First-principles data

Within ωB97M-V/C-PCM//B3LYP-D4, the aqueous cleavage of the Si-O bond of Si(OH)F2-OSiH3 (a cluster model of SiO2) by H2F3⁻ (3 further explicit waters, etchant at 1 mol/L, associative path) (remark: this method missed its lab check; in ωB97M-V/SMD it lies below a neighboring minimum, so is no barrier from that side) is found to have a TS4 Gibbs energy ΔG referenced to the separate reactants at 25 °C (transfer of hydrogen) of -16.5 kJ mol⁻¹.

TaC (space group Fm-3m) (in tension along [100], other stresses relaxed) was studied in r2SCAN, where its [010] lateral strain at a longitudinal tensile strain of 1% equals -0.1 %, its [010] lateral strain at a longitudinal tensile strain of 2.5% equals -0.3 % and its [010] lateral strain at a longitudinal tensile strain of 5% equals -0.7 %.

gaseous (SiH2O)3 (name: cyclotrisiloxane) was studied in ωB97M-V//ωB97X-D3(BJ), where its energy change of the cation on relaxation from the neutral geometry equals -0.17 eV.

Within r2SCAN+rVV10, the etch step (*O)3SiH + HF(g) + H2O(g) → (*O)3SiF + H2(g) + H2O(g) (HF replacing H, with H2O as the proton's relay) on α-cristobalite SiO2(101) with 4.9 Si-H per nm² (cell area 1.63 nm²) is found to have a lower bound on the magnitude of the TS imaginary frequency of 426 cm⁻¹.

Within r2SCAN molecular dynamics, the Si recoil in SiC (space group P63mc) (4H stacking, struck atom on one of the non-equivalent sites with 4 C first neighbours, 0 K cell of 192 atoms, knock-on direction [0.71 0.07 -0.78 1], tilted 22° from the vector to a bonded neighbour, C atom 1.8 Å ahead along the recoil line and 0.7 Å off it) (remark: not checked against measurements) is found to have an E_stored (relaxed defects, E_PKA = 74 eV) of 24.20 eV.

gaseous Ti(NMe2)4 (name: tetrakis(dimethylamido)titanium (TDMAT)) was studied in B2GP-PLYP-D3(BJ)//ωB97X-D3(BJ) (remark: not checked against measurements), where its IE_ad equals 6.71 eV, its adiabatic electron affinity (AEA) equals 0.12 eV and its vertical detachment energy (VDE) of the anion equals 0.59 eV.

Within r2SCAN+rVV10//rev-vdW-DF2, the elementary step SiI3OCH3* + * → CH3O* + SiI3* on Si-terminated NbSi2(10-12) (remark: the same calculation in rev-vdW-DF2 missed its lab check; the path may rise further; a lower path, on which other bonds change too, may exist; only an estimate, as no saddle converged; further bonds break past the saddle) is found to have an activation energy (E_a) relative to the adsorbed reactant state of 0.44 eV and an E_TS − E(gas-phase reactant) of -0.38 eV.

Within optB88-vdW//rev-vdW-DF2, CH2C(CH2)NC* → CH2CCH2* + CN* on Ni/Si-terminated NiSi(111) (remark: the same calculation in rev-vdW-DF2 missed its lab check) is found to have an activation energy (E_a) relative to the adsorbed reactant state of 0.81 eV.

Within ωB97M-V//ωB97X-D3(BJ), the gas-phase reaction ScCl3(PH3)⁻ → ScCl3⁻ + PH3 (remark: not checked against measurements) is found to have an energy of dissociation at 0 K of 0.11 eV.

Within scalar-relativistic PBE0, the Al–Au pair (neutral atoms, isolated) (lowest state identified, atoms colliding head-on, vs. initial relative kinetic energy) (remark: not checked against measurements) is found to have an apsis of the collision at 1000 eV of 0.568 angstrom and an apsis of the collision at 3000 eV of 0.3951 angstrom.

A hydroxyl's H at interstitial H (charge -1; with two electrons trapped on metals) in amorphous InGaZnO4 was studied in HSE06 on r2SCAN geometries (remark: such values missed their lab check, which had only other elements; a learned potential made the glass; some sites may ionize in a larger cell; some sites aren't minima in HSE06; most sites include a lasting rearrangement of the glass; most sites are probably less stable than at charge +1), where its absolute ²H quadrupole coupling constant C_Q, averaged over 63 sites equals 0.243 MHz, its ²H quadrupole coupling e²qQ/h (C_Q), smallest magnitude among 63 sites equals 0.149 MHz, its highest absolute value of C_Q(²H) across 63 sites equals 0.308 MHz, its standard deviation (1σ) of the magnitude of the ²H quadrupolar coupling constant C_Q over 63 sites equals 0.038 MHz, its size of the quadrupole coupling C_Q of ²H (mean over the 4 sites where its O is bonded to 2 Ga) equals 0.219 MHz and its absolute ²H quadrupole coupling constant C_Q, averaged over the 3 sites where the attached O is coordinated by 2 Ga and 1 Zn equals 0.258 MHz.

Within RPBE, Ir/Ir(111), single adatom at a B-type step with alternating Ir and Sn edge atoms (remark: the same calculation in r2SCAN+rVV10 missed its lab check on barriers; the adatom is metastable, as it's lower once it enters or rearranges the surface; the added element's arrangement is assumed) is found to have an E_d on the upper terrace (hop mechanism) of 0.306 eV, an activation energy for adatom hopping along the foot of the step of 0.792 eV, a hopping barrier for interlayer transport down the step, measured from the upper-edge site of 0.798 eV, an Ehrlich–Schwöbel barrier via hopping (saddle-point energy at the step minus that on the terrace) of 0.420 eV, an energy barrier for an adatom at the upper step edge to descend by exchange with a step-edge atom of 0.287 eV and a Schwoebel barrier for exchange at the step edge (descent saddle less terrace saddle) of -0.091 eV.

Iridium at an interstitial site (Ir_i) in wurtzite GaN (total magnetization (μB): 0 for q = +1, 1 for q = 0) was studied in r2SCAN (remark: a lower electronic state was found; such barriers missed their lab check, and real ones can be far lower), where its height of the crossing point above the initial-state minimum in the configuration coordinate diagram, electron capture at q = +1 equals 0.01 eV, its Marcus activation energy for electron capture by the defect in charge state +1 equals 0.02 eV, its classical barrier for hole capture at charge state 0 (configuration-coordinate diagram) equals 0.26 eV and its nonradiative hole capture barrier in the Marcus approximation, charge state 0 before capture equals 0.10 eV.

Within r2SCAN, interstitially segregated B at the Σ3 (111)[1-10] STGB in bcc W (30-site bicrystal (narrowest width 4.5 Å, GBs 14 Å apart) with one B per 0.17 nm² of GB, stretched normal to the GB plane at 0 K with the lateral cell vectors frozen) (remark: not checked against measurements; usually a few % past an instability) is found to have a maximum normal stress in a first-principles tensile test of 44.8 GPa.

H/Mo(110) adlayer system with atomic H (supercell area of 1.12 nm²) was studied in optB88-vdW//rev-vdW-DF2 (remark: at best metastable in rev-vdW-DF2), where its adlayer formation energy per adsorbate at 22.3/nm², with gas-phase H2 as the reference state equals -0.39 eV and its adlayer formation energy per adsorbate at 23.2/nm², with gas-phase H2 as the reference state equals -0.36 eV.

Within ωB97X-D3(BJ), gaseous SiFBr⁺ (doublet, cation of: bromofluorosilylene) is found to have a Hirshfeld charge q(Si) of 0.82 e, a Hirshfeld charge q(F) of -0.08 e, a Hirshfeld charge q(Br) of 0.26 e, a Hirshfeld ρ_s(Si) of 0.69, a Hirshfeld ρ_s(F) of 0.08 and a Hirshfeld ρ_s(Br) of 0.23.

Within DD-PBE0, H interstitial in an amorphous In-Ga mixed oxide (In:Ga = 1:2 by moles of metal) (N = 180 atoms, sample 3) (remark: a learned potential made the glass; the activation energy is too high, to judge by measurements) is found to have an E_m (long-range, from the deepest site), q = +1 of 1.17 eV.

the gas-phase dissociative electron attachment e⁻ + Ga(NHMe) → Ga⁻ + NHMe was studied in CCSD(T)//ωB97X-D3(BJ) (remark: not checked against measurements; an atom's spin-orbit lowering may be too small), where its thermochemical reaction threshold ΔE(0 K) equals 3.14 eV.

Within r2SCAN+rVV10, Co on W's site beside an adatom of H in free-standing monolayer 2H-WS2 (remark: not checked against measurements) is found to have a pair binding energy (isolated defects minus complex) for neutral defects of 2.20 eV.

The reaction O-[C4H12NSi]* + MoO2Cl2 → O-MoOCl2(O[C4H12NSi])* at a full inhibitor layer of bis(dimethylamino)dimethylsilane (bound by SiMe2(NMe2)2 + H* → SiC4H12N* + C2H7N; 2.0 per nm²) on amorphous TiO2 with 4.1 OH/nm² (lateral cell area 1.46 nm², under 10 Pa of gas) was studied in transition-state theory on rev-vdW-DF2//r2SCAN+rVV10 (remark: not checked against measurements; one patch of a glass that a learned potential made; with estimated vibrations), where its log10 of the first-order rate constant for reaction of the adsorbed species, in s⁻¹, at 400 °C equals 4.6.

Within r2SCAN + T-matrix and Boltzmann transport, a copper substitutional (CuGe) in Ge-I (1E20 defects/cc, defect charge -3, free-carrier scattering off) (remark: this method missed its lab check on dopants that give free carriers; sensitive to a small gap between the defect's levels) is found to have a lattice thermal conductivity suppression (1 − κ_L/κ_L,0) at 300 K of 34 % and a thermal resistivity increment ΔW (300 K) of 8.5 m K/kW.

Within r2SCAN, the (-201) surface of Ga2O3 (space group C2/m) (β-gallia-type structure, axes b < c < a, β = 104°, 18.8 Å slab, relaxed in the 1×1 cell, a corrugated cut whose sides interlock by 0.03 Å, with Ga outermost on both sides, for the O atom 0.42 Å below the outermost atom) is found to have a z − z_bulk (z along the outward surface normal) of 0.07 angstrom, an in-plane displacement from the bulk position of 1.00 angstrom, a q_Bader of -1.28 e and a minimum O-Ga distance of 1.838 angstrom.

the aqueous cleavage of the Si-O bond of SiF-O at a corner of the cage Si4O6, whose other corners bear H (a cluster model of SiO2) by HF2⁻ (microsolvated by 3 extra waters, 1 mol/L etchant, associative route) was studied in PBE0-D3(BJ)/SMD//B3LYP-D4 (remark: this method missed its lab check), where its largest free energy barrier at 25 °C measured from the reactants or any preceding minimum equals 37.7 kJ mol⁻¹ and its log10(k_Eyring/s⁻¹) per bond at 25 °C with 1 mol/L etchant equals 6.2.

gas-phase fragmentation of the OsO2Cl2⁻ anion to OsOCl2⁻ and atomic oxygen was studied in ωB97M-V//ωB97X-D3(BJ) (remark: not checked against measurements), where its energy of dissociation at 0 K equals 5.00 eV.